{"formula": "L12 Fe₃Ge", "xc": "r²SCAN", "remark": "doubtful", "lowest Γ-point phonon frequency excluding acoustic modes (imaginary reported as negative) [1/cm]": 192.5}